Calculated properties

ScInGaAlO6 (#146), +3% (0001) biaxial strain, out-of-plane dimension fixed
functional: PET-OMAD-S (machine-learned potential)
strain-induced change in total energy: 27.42 meV per atom
average in-plane normal stress (+ tensile, − compressive): 13.16 GPa

HgZnS2 (P2), +2.4% uniaxial strain along [001]
functional: DFT-PBEsol
strain-induced change in total energy: 2.426 meV per atom
applied uniaxial stress (σ > 0 for tension): 1.699 GPa

Sb2STe2 (R3m), +2.25% biaxial strain in the (0001) plane, other dimensions held
functional: PBE+D3(BJ)
strain-induced change in total energy: 9.476 meV per atom
average in-plane normal stress (+ tensile, − compressive): 2.280 GPa

ZnSnAl4O8 (#12), +1.5% (001) biaxial strain, out-of-plane dimension fixed
functional: DFT-PBEsol
strain-induced change in total energy: 5.454 meV per atom
average in-plane normal stress (+ tensile, − compressive): 5.772 GPa

rhombohedral BiFeO3 (#161), under biaxial strain of +1.5% in the (0001) plane
functional: MACE-MPA-0 (machine-learned potential)
strain-induced change in total energy: 5.197 meV per atom
average in-plane normal stress (+ tensile, − compressive): 4.152 GPa

NdS (Fm-3m), +2% biaxial strain in the (001) plane, other dimensions held
functional: PET-OMat-S (machine-learned potential)
strain-induced change in total energy: 12.55 meV per atom
average in-plane normal stress (+ tensile, − compressive): 3.976 GPa

ordered Hf0.5Ti1.5CN (#25), -1.5% strain applied along the [010] axis
functional: PET-OMAD-S (machine-learned potential)
strain-induced change in total energy: 4.130 meV per atom
applied uniaxial stress (σ > 0 for tension): -8.909 GPa

double perovskite Cs2AgInF6 (#225), +1.5% strain applied along the [001] axis
functional: DFT-PBEsol
strain-induced change in total energy: 0.772 meV per atom
applied uniaxial stress (σ > 0 for tension): 0.536 GPa